compound & symmetry & method & result \\
\hline
Y4AsS3 & I4/mmm & DFT-r2SCAN & V_zz(As) -0.26 ×10²¹ V/m²; arsenic electric field gradient (EFG) asymmetry parameter 0.00; unsigned quadrupole coupling constant (QCC) of As 1.95 MHz; max. NQR freq. (As) 0.973 MHz \\
C₁₈H₁₈N₄O₈S₂Zn & P1̄ & r2SCAN+rVV10 & V_zz(Zn) -4.08 ×10²¹ V/m²; zinc electric field gradient (EFG) asymmetry parameter 0.19; unsigned quadrupole coupling constant (QCC) of Zn 12.0 MHz; max. NQR freq. (Zn) 3.58 MHz; V_zz(S) 14.5 ×10²¹ V/m²; sulfur electric field gradient (EFG) asymmetry parameter 0.27 \\
EuWF₆ & C2/m & r2SCAN+U & V_zz(W) -17.2 ×10²¹ V/m²; tungsten electric field gradient (EFG) asymmetry parameter 0.12 \\
K₃ScSb₂Se₆ & C2/m & r2SCAN+rVV10 & V_zz(Sc) 0.64 ×10²¹ V/m²; scandium electric field gradient (EFG) asymmetry parameter 0.20; unsigned quadrupole coupling constant (QCC) of Sc 3.43 MHz; max. NQR freq. (Sc) 0.732 MHz; V_zz(Sb) -0.84 ×10²¹ V/m²; antimony electric field gradient (EFG) asymmetry parameter 0.03 \\
WMoSi4 & C2/m & DFT-r2SCAN & V_zz(W) -16.8 ×10²¹ V/m²; tungsten electric field gradient (EFG) asymmetry parameter 0.02; V_zz(Mo) -7.18 ×10²¹ V/m²; molybdenum electric field gradient (EFG) asymmetry parameter 0.01; unsigned quadrupole coupling constant (QCC) of Mo 3.82 MHz; max. NQR freq. (Mo) 1.15 MHz \\
Mo₄Co₂C & Fd3̄m & DFT-r2SCAN & V_zz(Co) -0.79 ×10²¹ V/m²; cobalt electric field gradient (EFG) asymmetry parameter 0.00; unsigned quadrupole coupling constant (QCC) of Co 8.05 MHz; max. NQR freq. (Co) 1.73 MHz; V_zz(C) -0.09 ×10²¹ V/m²; carbon electric field gradient (EFG) asymmetry parameter 0.00 \\
K₂AgSb & Cmcm & r2SCAN+rVV10 & V_zz(K) -1.00 ×10²¹ V/m²; potassium electric field gradient (EFG) asymmetry parameter 0.57; unsigned quadrupole coupling constant (QCC) of K 1.46 MHz; max. NQR freq. (K) 0.767 MHz; V_zz(Ag) -18.6 ×10²¹ V/m²; silver electric field gradient (EFG) asymmetry parameter 0.16 \\
KScSiS₄ & P2₁ & DFT-r2SCAN & V_zz(K) 0.94 ×10²¹ V/m²; potassium electric field gradient (EFG) asymmetry parameter 0.71; unsigned quadrupole coupling constant (QCC) of K 1.37 MHz; max. NQR freq. (K) 0.741 MHz; V_zz(Sc) 2.34 ×10²¹ V/m²; scandium electric field gradient (EFG) asymmetry parameter 0.72 \\
Ti₂TaRu & P4/mmm & DFT-r2SCAN & V_zz(Ti) 0.38 ×10²¹ V/m²; titanium electric field gradient (EFG) asymmetry parameter 0.00; unsigned quadrupole coupling constant (QCC) of Ti 2.27 MHz; max. NQR freq. (Ti) 0.487 MHz; V_zz(Ta) 5.97 ×10²¹ V/m²; tantalum electric field gradient (EFG) asymmetry parameter 0.00 \\
ZrRh₂Cu & P4/mmm & DFT-r2SCAN & V_zz(Cu) -2.92 ×10²¹ V/m²; copper electric field gradient (EFG) asymmetry parameter 0.00; unsigned quadrupole coupling constant (QCC) of Cu 15.5 MHz; max. NQR freq. (Cu) 7.77 MHz \\
YPdZnGe₂ & I4̄m2 & DFT-r2SCAN & V_zz(Y) 1.29 ×10²¹ V/m²; yttrium electric field gradient (EFG) asymmetry parameter 0.00; V_zz(Pd) -2.43 ×10²¹ V/m²; palladium electric field gradient (EFG) asymmetry parameter 0.00; unsigned quadrupole coupling constant (QCC) of Pd 38.8 MHz; max. NQR freq. (Pd) 11.6 MHz \\
Mg₃CuZn₂ & Cmmm & DFT-r2SCAN & V_zz(Cu) -0.95 ×10²¹ V/m²; copper electric field gradient (EFG) asymmetry parameter 0.45; unsigned quadrupole coupling constant (QCC) of Cu 5.05 MHz; max. NQR freq. (Cu) 2.61 MHz \\
Y2Fe2Al & Immm & DFT-r2SCAN & V_zz(Y) 5.54 ×10²¹ V/m²; yttrium electric field gradient (EFG) asymmetry parameter 0.55; V_zz(Fe) 5.50 ×10²¹ V/m²; iron electric field gradient (EFG) asymmetry parameter 0.91; V_zz(Al) 3.10 ×10²¹ V/m²; aluminum electric field gradient (EFG) asymmetry parameter 0.24 \\
Na₂TmWO₄(PO₄) & Ibca & DFT-r2SCAN & V_zz(P) 1.50 ×10²¹ V/m²; phosphorus electric field gradient (EFG) asymmetry parameter 0.19 \\
EuAsO4 & I41/amd & DFT-r2SCAN & V_zz(As) -3.61 ×10²¹ V/m²; arsenic electric field gradient (EFG) asymmetry parameter 0.13; unsigned quadrupole coupling constant (QCC) of As 27.2 MHz; max. NQR freq. (As) 13.6 MHz; V_zz(O) 12.8 ×10²¹ V/m²; oxygen electric field gradient (EFG) asymmetry parameter 0.08 \\
GdZn₃As₃ & P6₃/mmc & DFT-r2SCAN & V_zz(Gd) 4.23 ×10²¹ V/m²; gadolinium electric field gradient (EFG) asymmetry parameter 0.03; unsigned quadrupole coupling constant (QCC) of Gd 130 MHz; max. NQR freq. (Gd) 65.0 MHz \\
Ti₃GeC & Pnma & DFT-r2SCAN & V_zz(Ge) 6.93 ×10²¹ V/m²; germanium electric field gradient (EFG) asymmetry parameter 0.70; unsigned quadrupole coupling constant (QCC) of Ge 32.8 MHz; max. NQR freq. (Ge) 5.25 MHz; V_zz(C) -0.58 ×10²¹ V/m²; carbon electric field gradient (EFG) asymmetry parameter 0.37 \\
RbCrP₂Se₃S₄ & C2 & r2SCAN+rVV10 & V_zz(Rb) 2.45 ×10²¹ V/m²; rubidium electric field gradient (EFG) asymmetry parameter 0.50; unsigned quadrupole coupling constant (QCC) of Rb 7.90 MHz; max. NQR freq. (Rb) 4.11 MHz; V_zz(Cr) -0.175 ×10²¹ V/m²; chromium electric field gradient (EFG) asymmetry parameter 0.11 \\
RaU(PO₄)₂ & C2/c & r2SCAN+U & V_zz(Ra) -20.0 ×10²¹ V/m²; radium electric field gradient (EFG) asymmetry parameter 0.59; V_zz(P) -0.88 ×10²¹ V/m²; phosphorus electric field gradient (EFG) asymmetry parameter 0.50 \\
AgAlTe₂ & I4̄2d & r2SCAN+rVV10 & V_zz(Te) -19.5 ×10²¹ V/m²; tellurium electric field gradient (EFG) asymmetry parameter 0.82 \\
La3Co2In3 & C2/m & DFT-r2SCAN & V_zz(Co) 9.85 ×10²¹ V/m²; cobalt electric field gradient (EFG) asymmetry parameter 0.14; unsigned quadrupole coupling constant (QCC) of Co 100 MHz; max. NQR freq. (Co) 21.4 MHz \\
RbY₂CuTe₄ & Cmcm & r2SCAN+rVV10 & V_zz(Cu) 2.31 ×10²¹ V/m²; copper electric field gradient (EFG) asymmetry parameter 0.94; unsigned quadrupole coupling constant (QCC) of Cu 12.3 MHz; max. NQR freq. (Cu) 7.00 MHz \\
RbNa2PO4 & I-42m & DFT-r2SCAN & V_zz(Rb) -1.71 ×10²¹ V/m²; rubidium electric field gradient (EFG) asymmetry parameter 0.00; unsigned quadrupole coupling constant (QCC) of Rb 5.51 MHz; max. NQR freq. (Rb) 2.76 MHz; V_zz(Na) 1.63 ×10²¹ V/m²; sodium electric field gradient (EFG) asymmetry parameter 0.00 \\
BaSn2O3 & Cmcm & DFT-r2SCAN & V_zz(Ba) 14.3 ×10²¹ V/m²; barium electric field gradient (EFG) asymmetry parameter 0.62; unsigned quadrupole coupling constant (QCC) of Ba 81.5 MHz; max. NQR freq. (Ba) 43.3 MHz; V_zz(Sn) -25.8 ×10²¹ V/m²; tin electric field gradient (EFG) asymmetry parameter 0.43 \\
LaFe₂C₂ & Fddd & DFT-r2SCAN & V_zz(La) -1.04 ×10²¹ V/m²; lanthanum electric field gradient (EFG) asymmetry parameter 0.63; unsigned quadrupole coupling constant (QCC) of La 5.16 MHz; max. NQR freq. (La) 1.06 MHz; V_zz(Fe) -2.50 ×10²¹ V/m²; iron electric field gradient (EFG) asymmetry parameter 0.66 \\
InGa₇N₈ & Cm & DFT-r2SCAN & V_zz(In) 1.51 ×10²¹ V/m²; indium electric field gradient (EFG) asymmetry parameter 0.34; unsigned quadrupole coupling constant (QCC) of In 28.1 MHz; max. NQR freq. (In) 4.64 MHz \\
Ca₂In & P6₃/mmc & DFT-r2SCAN & V_zz(In) 9.87 ×10²¹ V/m²; indium electric field gradient (EFG) asymmetry parameter 0.00; unsigned quadrupole coupling constant (QCC) of In 184 MHz; max. NQR freq. (In) 30.7 MHz \\
CsYHgI₆ & C2 & r2SCAN+rVV10 & V_zz(Cs) 1.86 ×10²¹ V/m²; cesium electric field gradient (EFG) asymmetry parameter 0.89; unsigned quadrupole coupling constant (QCC) of Cs 0.154 MHz; max. NQR freq. (Cs) 0.030 MHz; V_zz(Y) -5.55 ×10²¹ V/m²; yttrium electric field gradient (EFG) asymmetry parameter 0.03 \\
CrSn(SO4)2 & C2/m & r2SCAN+U & V_zz(S) -2.46 ×10²¹ V/m²; sulfur electric field gradient (EFG) asymmetry parameter 0.54; unsigned quadrupole coupling constant (QCC) of S 4.13 MHz; max. NQR freq. (S) 2.16 MHz \\
Mo3Fe2N & P4132 & DFT-r2SCAN & V_zz(Mo) 8.15 ×10²¹ V/m²; molybdenum electric field gradient (EFG) asymmetry parameter 0.16; unsigned quadrupole coupling constant (QCC) of Mo 4.33 MHz; max. NQR freq. (Mo) 1.29 MHz; V_zz(Fe) 1.84 ×10²¹ V/m²; iron electric field gradient (EFG) asymmetry parameter 0.00 \\
Ba₃In₂P₄ & Pnnm & r2SCAN+rVV10 & V_zz(In) -4.11 ×10²¹ V/m²; indium electric field gradient (EFG) asymmetry parameter 0.41; unsigned quadrupole coupling constant (QCC) of In 76.7 MHz; max. NQR freq. (In) 12.6 MHz \\
NaLi₂SbCl₈ & P1̄ & r2SCAN+rVV10 & V_zz(Na) -1.85 ×10²¹ V/m²; sodium electric field gradient (EFG) asymmetry parameter 0.27; unsigned quadrupole coupling constant (QCC) of Na 4.64 MHz; max. NQR freq. (Na) 2.35 MHz; V_zz(Li) -0.115 ×10²¹ V/m²; lithium electric field gradient (EFG) asymmetry parameter 0.60 \\